First-principles data

r²SCAN predicts that Li$_2$Cu$_2$O$_3$ (Cmcm, No. 63) has an E$_{form}$ of -1.2 eV/atom.
r²SCAN predicts that K$_3$Sr$_5$Nb$_4$V$_4$O$_{24}$ (C2, No. 5) has a volume per atom of 12 A^3/atom.
r²SCAN+DMFT at 600 K with J = 0.8 eV and a fixed double counting predicts that YCr$_2$Si$_2$ (I4/mmm, No. 139) (j: 0.8, double counting: fixed, bands: r2scan, kelvin: 600) has a share of the density of states projected onto magnetic ions at the poorer gap edge in dynamical mean-field theory (0 if there is no gap or a wide band sets it) of 0.00 %.
r²SCAN gives BaIr$_2$O$_5$ (P4/mmm, No. 123) a calculated density of 9.71 g/cc, an energy above the lowest-energy combination of other phases of 234 meV atom⁻¹, a cohesive energy of 5.07 eV/atom and a DOS at the Fermi level of 0.28 per eV per atom.
r²SCAN+rVV10 gives the C$_{42}$H$_{22}$O$_2$N$_6$S$_8$(01$\bar{1}$) surface (P$\bar{1}$, No. 2) a surface energy of 0.1 J/m^2.
r²SCAN gives the Ti$_4$Mo$_2$Fe$_7$(01$\bar{1}$8) surface (R$\bar{3}$m, No. 166) a surface energy of 2.6 J/m^2.
the RPA on formation and cohesion (on r²SCAN's orbitals) gives LiB$_2$C$_5$N (Pnma, No. 62) a RPA formation energy of -0.35 eV/atom and an atomisation energy per atom within the random phase approximation (RPA) of 6.23 eV/atom.
r²SCAN+U+rVV10 predicts that FeTiSnO$_6$ (Cm, No. 8) has a volume per atom of 12 A^3/atom.
PBEsol+DMFT at 600 K, paramagnetic gives Li2AcV2O6 (P4/mmm) (double counting: following, bands: pbesol, kelvin: 600) a DMFT spectral gap in the paramagnetic state of 0.0 eV, an effective mass enhancement from dynamical mean-field theory of 2.54, an electronic specific heat coefficient γ per formula unit from dynamical mean-field theory of 31.7 mJ/(mol K²), a max. long-lived local moment m$_z$ (DMFT, PM phase) of 0.99 μB and a largest equal-time local moment ⟨m_z²⟩^(1/2) from dynamical mean-field theory (DMFT) of 1.77 μB.
r²SCAN+rVV10 gives LaRuF$_7$ (Cmmm, No. 65) an E$_{form}$ of -3.0 eV/atom.
r²SCAN predicts that CuZn$_2$O$_3$ (P4$_2$/mmc, No. 131) has an E$_{form}$ of -1.3 eV/atom.
r²SCAN gives Hf$_3$Ti$_4$Fe$_{16}$In (P$\bar{4}$3m, No. 215) a calculated density of 8.65 g/cc, an energy above the lowest-energy combination of other phases of -1 meV atom⁻¹, a cohesive energy of 5.00 eV/atom and a DOS at the Fermi level of 0.52 per eV per atom.
r²SCAN+rVV10 gives the (116) surface of chalcopyrite ZnSnAs2 (I-42d) a surface energy of 0.9 J/m^2.
r²SCAN+U predicts that TiO$_2$-II has a total magnetic moment per atom of 0.0 μB/atom.
r²SCAN predicts that VFeAl (Imma) has a largest local moment of 2.36 μB, a saturation magnetisation μ_0M_s of 0.00 T, an abs((N_↑ − N_↓)/(N_↑ + N_↓)) at E$_F$ of 0.00 % and an E(lowest non-FM order) − E(FM) of -37 meV per magnetic atom.
r²SCAN+rVV10 predicts that Cu2Sn2O5 (P1) has an E$_{form}$ of -1.4 eV/atom.
r²SCAN+U gives Li$_{10}$MnO$_6$ (Pnma, No. 62) a total magnetic moment per atom of 0.0 μB/atom.
r²SCAN+rVV10 gives Rh$_2$GeS$_5$ (C2, No. 5) an E$_{form}$ of -0.5 eV/atom.
r²SCAN predicts that Ag$_2$IrWO$_6$ (C2, No. 5) has a calculated density of 8.37 g/cc, an energy above the lowest-energy combination of other phases of 141 meV atom⁻¹, a cohesive energy of 4.92 eV/atom and a DOS at the Fermi level of 0.08 per eV per atom.
r²SCAN predicts that Th5Co2Pd13 (C2/m) has a rigidity modulus of 55 GPa and a Young's modulus E of 147 GPa.
r²SCAN+U+rVV10 predicts that BiMnF$_6$ (P4$_2$/m, No. 84) has a largest local moment of 3.32 μB, a saturation magnetisation μ_0M_s of 0.00 T and an E(lowest non-FM order) − E(FM) of -3 meV per magnetic atom.
r²SCAN+U predicts that Cu$_2$V$_3$O$_6$ (P$\bar{1}$, No. 2) has a calculated minimum direct band gap of 0.70 eV.
r²SCAN predicts that Ta$_3$AgSi (Pc, No. 7) has a calculated density of 13.36 g/cc, an energy above the lowest-energy combination of other phases of 118 meV atom⁻¹, a cohesive energy of 6.55 eV/atom and a DOS at the Fermi level of 0.58 per eV per atom.
r²SCAN+rVV10 gives XeBr$_2$ (Pmc2$_1$, No. 26) an E$_{form}$ of -0.1 eV/atom.
r²SCAN+U predicts that NiHf$_2$O$_5$ (Cmcm, No. 63) has a largest local moment of 1.69 μB, a saturation magnetisation μ_0M_s of 0.00 T and an E(lowest non-FM order) − E(FM) of -2 meV per magnetic atom.
PBEsol predicts that FeNi$_6$B$_3$ (P6$_3$mc, No. 186) has a rigidity modulus of 77 GPa and a Young's modulus E of 210 GPa.
r²SCAN predicts that FeZnGa (P-3m1) has a total magnetic moment per atom of 0.0 μB/atom.
HSE06 gives CaC$_2$ (P4$_2$/mnm, No. 136) a calculated bandgap of 3.2 eV.
r²SCAN predicts that K$_3$MoCr$_2$H$_{12}$ (C2/m, No. 12) (remark: the magnetic order is undecided) has a total magnetic moment per atom of 0.0 μB/atom.
r²SCAN gives the Fe$_3$RhSi$_4$(2$\bar{1}$$\bar{1}$3) surface (R3, No. 146) a surface energy of 2.0 J/m^2.
r²SCAN+rVV10 gives Y$_2$Cr$_2$S$_5$ (P2$_1$/c, No. 14) an E$_{form}$ of -1.7 eV/atom.
r²SCAN predicts that BeO (Pnma, No. 62) has a total magnetic moment per atom of 0.0 μB/atom.